Computed values

Compound & Space group & System & Theory & Remark & Result \\
\hline
cubic EuPt4In & No. 216 & K dopant on a Eu site, 1/4 substitution & hybrid DFT (HSE06) & - & density of states within about 0.4 eV of the Fermi energy 0.394 states/eV per atom; spin polarization near the Fermi level 26.70 %; total spin moment per cell 20.27 Bohr magnetons; maximum local spin moment 6.853 Bohr magnetons \\
monoclinic Pd4Ag3Cu & No. 12 & Hg dopant on an Ag site (next to 4 Ag and 8 Pd), 1/12 substitution & hybrid DFT (HSE06) & - & density of states within about 0.4 eV of the Fermi energy 0.322 states/eV per atom \\
hexagonal Zr2Si & No. 189 & - & r2SCAN+SOC & - & density of states within about 0.4 eV of the Fermi energy 0.687 states/eV per atom \\
BaPt2Zn4 & P42/mnm & Ir substituting for Pt, 1 in 8 & DFT-LDA & - & density of states within about 0.4 eV of the Fermi energy 0.308 states/eV per atom \\
RhPtCuAl & F-43m & Ga substituting for Pt, 1 in 8 & DFT (r2SCAN) & - & density of states within about 0.4 eV of the Fermi energy 0.280 states/eV per atom \\
HfRhAs & Pnma & P substituting for As, 1 in 8 & r2SCAN+SOC & doubtful & density of states within about 0.4 eV of the Fermi energy 0.218 states/eV per atom \\
Ta2Mo2S7Te & P3m1 & neutral S vacancy (site 7 of 7), 36-atom cell & SG4 & - & density of states within about 0.4 eV of the Fermi energy 0.360 states/eV per atom \\
SrRh6Ge3Si & P-6m2 & neutral Ge-on-Rh antisite (12-fold site), 33-atom cell & DFT (r2SCAN) & - & density of states within about 0.4 eV of the Fermi energy 0.373 states/eV per atom \\
monoclinic Mg6Tl3InGa6 & No. 5 & - & DFT (PBEsol) & - & density of states within about 0.4 eV of the Fermi energy 0.383 states/eV per atom; ΔH_mix relative to Mg3In2Ga3 (Immm) and Mg3Tl2Ga3 (Immm) 2.272 meV atom⁻¹ \\
orthorhombic Ca2MgZn4Al3 & No. 21 & Ni dopant on an Al site (5-fold site), 1/9 substitution & hybrid DFT (HSE06) & - & density of states within about 0.4 eV of the Fermi energy 0.405 states/eV per atom \\
orthorhombic TaPd2 & No. 71 & Sn dopant on a Pd site, 1/18 substitution & DFT (r2SCAN) & - & density of states within about 0.4 eV of the Fermi energy 0.508 states/eV per atom \\
tetragonal LiRaAgAs2 & No. 119 & neutral Ag-on-Li antisite defect, simulation box of 25 atoms & DFT (r2SCAN) & doubtful: the average over energy may be far from the value at the Fermi level itself, and can even change the other way & density of states within about 0.4 eV of the Fermi energy 0.203 states/eV per atom \\
orthorhombic Hf2ZrRhAu2Al3 & No. 38 & neutral H interstitial, simulation box of 36 atoms & DFT (PBEsol) & - & density of states within about 0.4 eV of the Fermi energy 0.504 states/eV per atom \\
Sr4In2N & I41/amd & - & DFT (PBEsol) & - & density of states within about 0.4 eV of the Fermi energy 0.474 states/eV per atom \\
monoclinic LaPdGa2Ge & No. 5 & - & mBEEF & - & density of states within about 0.4 eV of the Fermi energy 0.264 states/eV per atom \\
purple plague (AuAl2) & Fm-3m & Pb substituting for Al, 1 in 16 & vdW-DF3-opt2 & - & density of states within about 0.4 eV of the Fermi energy 0.289 states/eV per atom \\
tetragonal MoSi7C8 & No. 119 & - & DFT-LDA & - & density of states within about 0.4 eV of the Fermi energy 0.258 states/eV per atom; maximum local spin moment 0.002 Bohr magnetons \\
anti-ThCr2Si2-type La2BiO2 & - & Re dopant on a Bi site, 1/5 substitution & DFT (r2SCAN) & - & density of states within about 0.4 eV of the Fermi energy 0.090 states/eV per atom; spin polarization near the Fermi level -15.15 %; total spin moment per cell 3 Bohr magnetons; maximum local spin moment 2.664 Bohr magnetons \\
L12 NbRu3 & No. 221 & - & DFT-LDA & - & density of states within about 0.4 eV of the Fermi energy 1.117 states/eV per atom \\
orthorhombic Ba5Bi3O & No. 69 & neutral Ba vacancy (12-fold site), simulation box of 36 atoms & hybrid DFT (HSE06) & - & density of states within about 0.4 eV of the Fermi energy 0.137 states/eV per atom \\
orthorhombic Ti11PbAu4 & No. 71 & dopants close together & hybrid DFT (HSE06) & - & density of states within about 0.4 eV of the Fermi energy 0.642 states/eV per atom \\
trigonal Y2Pd6P3 & No. 157 & neutral P self-interstitial, simulation box of 33 atoms & r2SCAN-L & - & density of states within about 0.4 eV of the Fermi energy 0.414 states/eV per atom \\
PtCu6Zn & P4/mmm & Sn substituting for Zn, 1 in 4 & DFT (PBEsol) & - & density of states within about 0.4 eV of the Fermi energy 0.299 states/eV per atom \\
Sr9LaPd4In2 & C2/m & far pair & DFT (PBEsol) & - & density of states within about 0.4 eV of the Fermi energy 0.648 states/eV per atom \\